Simulation summary

Task: estimate the r²SCAN result for orthorhombic N1 Sn1 Ti2 (Cmcm, orthorhombic).
Answer: density 5.86 g/cm³, cohesive energy 5.42 eV/atom and states at Fermi level 0.703 per eV per atom

Q: What does r²SCAN give for ZnNb4S8 (P63mc)?
A: The volume is 20 Å³/atom.

Q: What does HSE give for triclinic Hf2 O6 Ti1 (P-1, triclinic)?
A: The theoretical least direct gap is 5.14 eV.

Task: estimate the r²SCAN+rVV10 result for the (0001) surface plane of merenskyite (palladium ditelluride).
Answer: surface energy 0.4 J/m2

Q: What does r²SCAN give for the (110) surface plane of orthorhombic As2 Be1 Ge1 (Pna21, orthorhombic)?
A: The surface energy is 0.8 J/m2.

Q: What does r²SCAN+rVV10 give for the (021) surface plane of monoclinic C1 F12 O2 Te2 (C2/m, monoclinic)?
A: The surface energy is 0.1 J/m2.

Task: estimate the r²SCAN+rVV10 result for tetragonal ordered Mg0.8Zn0.2S (I4/m, tetragonal).
Answer: bulk modulus 85 GPa

Q: What does r²SCAN give for rhombohedral N5 Sc3 Ti3 (R3m, rhombohedral)?
A: The density is 4.68 g/cm³, the energy above competing phases is 37 meV/atom, the cohesive energy is 6.47 eV/atom and the states at Fermi level is 0.37 per eV per atom.

Q: What does r²SCAN give for tetragonal Ba3 La1 Sb4 Zr4 (P4/nmm, tetragonal)?
A: The theoretical band gap is 0.0 eV.

Task: estimate the r²SCAN+rVV10 result for the (001) surface plane of monoclinic Bi6 Na5 Te12 (P2/m, monoclinic).
Answer: surface energy 0.3 J/m2

Task: estimate the HSE result for monoclinic La2 O5 Ti1 (P21/c, monoclinic).
Answer: formation energy -3.5 eV/atom

Task: estimate the r²SCAN result for monoclinic Ba3 Nb32 O56 Ti1 (Pm, monoclinic).
Answer: density 6.23 g/cm³ and cohesive energy 6.82 eV/atom

Q: What does HSE give for triclinic S16 Sb6 Se9 Ti8 (P1, triclinic)?
A: The theoretical band gap is 0.0 eV.

Task: estimate the r²SCAN result for the (001) surface plane of marcasite-type cobalt pernitride.
Answer: work function 4.1 eV

Q: What does HSE give for monoclinic Ca3 Ga6 Mg1 O14 (Cm, monoclinic)?
A: The theoretical least direct gap is 4.16 eV and the density is 3.61 g/cm³.

Task: estimate the r²SCAN result for rhombohedral sodium niobium oxide (NaNbO3) (R3c, rhombohedral).
Answer: density 4.55 g/cm³, energy above competing phases -51 meV/atom and cohesive energy 5.94 eV/atom
Measurements on NaNbO3 (Pbcm) find a density of 4.57 g/cm³ (theoretical (X-ray) density).